Computed values

[r2SCAN+rVV10] orthorhombic intermetallic Ti₂Zn₅Sn (Pbam), substitutional Zr impurity at the Ti site, 1 out of 8: energy of substitution = -0.31 eV
[rev-vdW-DF2] orthorhombic InGaPSb (100) surface (Pmm2), film 18.9 angstroms in thickness: E_vac − E_CBM = 4.25 eV
[DFT-PBEsol] orthorhombic Sr₂Sb₂O₇ (Cmc2₁): average volume per atom = 14.0 Å3/atom
[HISS] monoclinic Ge₆SiC (010) surface (Cm), film 9.4 angstroms in thickness: E_vac − E_CBM = 4.50 eV
[TM] hexagonal Sr₃IrN₃ (strontium iridium nitride) (P6₃/m), substitutional O impurity at the N site, 1 out of 12: DOS within ~0.4 eV of E_F = 0.592 states/eV per atom
[OFR2] monoclinic ZrTiSe₄ (zirconium titanium selenide) (P2/m), substitutional Pt impurity at the Ti site, 1 out of 4: DOS within ~0.4 eV of E_F = 0.193 states/eV per atom
[hybrid DFT (HSE06)] Nb3Au2 (I4/mmm), Cr substituting for Au, 1 in 10: energy of substitution = 0.91 eV
[optB88-vdW] KNbO3 (Amm2), Ca substituting for K, 1 in 6 (remark: doubtful: it includes the strain energy of another functional's geometry): energy of substitution = -1.98 eV